tetradymite-type Sb2SeTe2 (R-3m), sheet, 2 layers by DFT-LDA -> conduction band minimum below the vacuum level 4.66 eV
RhPbBi (Ima2), (010) surface, 13.4 Å film by GGA-PBEsol -> work function Φ 3.94 eV